Calculated properties

La2Pd11Ga3Th4O10 (space group Cmce)
functional: r2SCAN
enthalpy of formation: -2.31 eV per atom

CaMg4SnBi2 (space group P6_3/mmc)
functional: HSE06
enthalpy of formation: -0.48 eV per atom

ZnTe (space group F-43m)
functional: r2SCAN
enthalpy of formation: -0.57 eV per atom
experiment: formation enthalpy = -0.609 eV/atom (298 K)

MnPdCu6 (space group Fm-3m)
functional: r2SCAN
enthalpy of formation: -0.04 eV per atom

VMnFe6 (space group P4/mmm)
functional: r2SCAN
enthalpy of formation: -0.01 eV per atom

TiMo3N (space group P4/nmm)
functional: r2SCAN
enthalpy of formation: -0.69 eV per atom

SrMgMo3O8 (space group P63mc)
functional: r2SCAN+U
enthalpy of formation: -2.22 eV per atom

MnFe3Co4 (space group Im-3m)
functional: r2SCAN
enthalpy of formation: -0.23 eV per atom

ScSe5 (space group Cmcm)
functional: r2SCAN+rVV10
enthalpy of formation: -0.70 eV per atom

mercuric sulfide (space group P6_3/mmc)
functional: r2SCAN+D4
enthalpy of formation: -0.13 eV per atom
experiment: HgS (cinnabar, P3121): formation enthalpy = -13.9 kcal/mol (red form)

ZnBe2Se3 (space group P3m1)
functional: r2SCAN
enthalpy of formation: -0.87 eV per atom

Mn2PtO6 (space group Pbcn)
functional: r2SCAN+U
enthalpy of formation: -1.44 eV per atom